Simulation summary

formula	symmetry	case	theory	remark	result
AlGa$_{2}$Ca$_{4}$	R$\bar{3}$m, No. 166	V$_{\mathrm{Ca}}^{×}$ (7-fold site), pure-element reservoirs, 28-atom supercell	PBEsol	-	formation enthalpy 1.32 eV
Cu$_{2}$SrSiS$_{4}$(1 0 0)	I$\bar{4}$2m, No. 121	slab thickness = 12.3 Å	r2SCAN	-	specific surface energy 0.41 J/m2
Ga2AsSb	Pmn21	(110) surface, 8.1 Å film	PBEsol	-	electron affinity χ 4.15 eV
K2CdCl4	C2/m	(100) surface, 17.2 Å film	optB88-vdW	doubtful: it includes the strain energy of another functional's geometry	specific surface energy 0.30 J/m2
Al$_{3}$Ga$_{2}$Mg$_{2}$	C2/m, No. 12	-	MS-PBEl	-	D(E) averaged from about 0.4 eV below to about 0.4 eV above E$_{F}$ 0.306 states/eV per atom
ZrHf$_{3}$S$_{7}$Se	Pm, No. 6	Nb$_{\mathrm{Hf}}$ (site 2 of 3), 1/6 substitution	r²SCAN+D3(BJ)	doubtful	substitution energy E$_{sub}$ 2.36 eV
Zn$_{3}$Cu$_{2}$Nb	P4/mmm, No. 123	Cd$_{\mathrm{Zn}}$ (14-fold site), 1/12 substitution	HSE06	-	substitution energy E$_{sub}$ 0.38 eV
La2AuCu2	P4/mbm	neutral Cu vacancy, 30-atom cell	mBEEF	-	D(E) averaged from about 0.4 eV below to about 0.4 eV above E$_{F}$ 0.772 states/eV per atom
Ta$_{2}$Ge(1 0 1)	I4/mcm, No. 140	slab thickness = 6.0 Å	r²SCAN+D3(BJ)	-	D(E) averaged from about 0.2 eV below to about 0.2 eV above E$_{F}$ 0.858 states/eV per atom
Ca2Pt2In3Sn	Cm	-	PBEsol	-	D(E) averaged from about 0.4 eV below to about 0.4 eV above E$_{F}$ 0.370 states/eV per atom; arithmetic mean of the Voigt and Reuss shear moduli 37.47 GPa; polycrystalline Young's modulus (Hill) 97.00 GPa; ν (Hill average) 0.294
ZnSnAsSb	Cc	(010) surface, 12.9 Å film	HSE06	-	calculated E$_{gap}$ 0.76 eV
Ga$_{2}$Mn$_{2}$Si	P$\bar{3}$m1, No. 164	-	MS-B86bl	-	magnetization M 0.88 μB per atom
Sn2GeSi	I212121	-	PBEsol	-	bulk modulus K 56 GPa
LaIn	-	(110) film, about 14 Å thick	PBEsol	-	D(E) averaged from about 0.2 eV below to about 0.2 eV above E$_{F}$ 0.847 states/eV per atom
NbMo$_{2}$VS$_{8}$	Cm, No. 8	S$_{\mathrm{Mo}}^{×}$ (site 2 of 2), cell size N$_{atoms}$ = 24	HSE06+D3(BJ)	-	D(E) averaged from about 0.4 eV below to about 0.4 eV above E$_{F}$ 0.244 states/eV per atom
In$_{4}$NiPd	Fmmm, No. 69	Pb$_{\mathrm{In}}$, 1/16 substitution	r²SCAN+SOC	doubtful: it includes the strain energy of another functional's geometry	substitution energy E$_{sub}$ 0.54 eV
Li$_{3}$ClI$_{2}$(1 0 0)	Imm2, No. 44	slab thickness = 6.4 Å	PBEsol	-	electron affinity χ 1.90 eV
ReRbKBr$_{6}$	F$\bar{4}$3m, No. 216	-	LDA	not the ground state	volume 28.5 Å³ per atom
Sc5In3N8	Fmm2	neutral Sc vacancy (site 4 of 4), 32-atom cell, from the pure elements	HSE06	doubtful: it includes the strain energy of another functional's geometry	formation enthalpy 10.86 eV
MnLaSi(1 0 0)	P4/nmm, No. 129	slab thickness = 8.0 Å	PBEsol	-	specific surface energy 1.32 J/m2
V$_{2}$FeO$_{4}$	Fd$\bar{3}$m, No. 227	-	PBEsol	doubtful: the result may have an error that comes from the set-up or the analysis	electron spin polarization in an energy window around E$_{F}$ -83.53 %
Pd$_{2}$V$_{5}$Ti	P$\bar{4}$m2, No. 115	Mo$_{\mathrm{Ti}}$, 1/4 substitution	PBEsol	-	substitution energy E$_{sub}$ 0.73 eV
Hg$_{2}$Cd$_{2}$STe$_{3}$(11$\bar{2}$0)	R3m, No. 160	slab thickness = 4.5 Å	r2SCAN	-	mean nearest-neighbour distance 2.656 Å; film thickness (nucleus to nucleus) 2.984 Å; shortest interatomic distance 2.472 Å
Si$_{7}$C(1 0 0)	I$\bar{4}$2m, No. 121	slab thickness = 10.3 Å	HSE06	-	calculated E$_{gap}$ 0.54 eV